Computed values

rhombohedral Pb₂ScNaO₆ (R3, No. 146), (101̄0)-plane biaxial strain: +1% by GGA-PBEsol => energy difference ΔE with respect to the unstrained lattice 1.417 meV per atom, average in-plane stress (tensile positive) 1.695 GPa
orthorhombic Ni₂ZnCa₂ (Immm, No. 71), (100)-plane biaxial strain: +0.8% by SevenNet-l3i5 (machine-learned potential) => energy difference ΔE with respect to the unstrained lattice 0.625 meV per atom, average in-plane stress (tensile positive) 0.632 GPa
monoclinic Sn₃Si₅GeC₃ (Cm, No. 8), (001) plane strained biaxially by +3%, remaining dimensions unchanged by r2SCAN meta-GGA => energy difference ΔE with respect to the unstrained lattice 25.27 meV per atom, average in-plane stress (tensile positive) 6.889 GPa
chalcopyrite-type zinc tin antimonide, (110)-plane biaxial strain: -0.75% by optB88-vdW => energy difference ΔE with respect to the unstrained lattice 0.934 meV per atom, average in-plane stress (tensile positive) -0.623 GPa
trigonal Al₂PAs (P3m1, No. 156), (0001)-plane biaxial strain: +1.2% by GFN1-xTB (tight binding) => energy difference ΔE with respect to the unstrained lattice 2.820 meV per atom, average in-plane stress (tensile positive) 1.733 GPa
monoclinic diindium trioxide (In₂O₃) (C2/m, No. 12), uniaxial strain ∥ [100]: +1.5% by GGA-PBEsol => energy difference ΔE with respect to the unstrained lattice 0.856 meV per atom, uniaxial tensile stress (negative in compression) 1.484 GPa
trigonal AlGaNP (P3m1, No. 156), uniaxial strain ∥ [112̄0]: -2.25% by DFT-LDA => energy difference ΔE with respect to the unstrained lattice 3.691 meV per atom, uniaxial tensile stress (negative in compression) -3.807 GPa
cubic PdNa₂H₆ (Fm3̄m, No. 225), uniaxial strain ∥ [001]: +2% by PET-MAD-S 1.6 (machine-learned potential) => energy difference ΔE with respect to the unstrained lattice 0.604 meV per atom, uniaxial tensile stress (negative in compression) 0.888 GPa